crystal, system, method, remark, zero-point correction to the activation barrier (from the adsorbed state) [eV], zero-point correction to the transition-state energy (relative to the separated reactants) [eV], zero-point correction to the adsorption energy before reaction [eV]
amorphous SiO₂ (1.4 free OH per nm²), "ligand transfer O* + PF5 → O-PF4* + F*, which hands F to a top Si atom (originally bonded to 4 O), 1.45 nm² surface cell", r2SCAN+rVV10, "one patch of a glass that a learned potential made; the site is in a strained three-membered ring; the surface is metastable, as it has a lower form", 0.00, 0.03, 0.03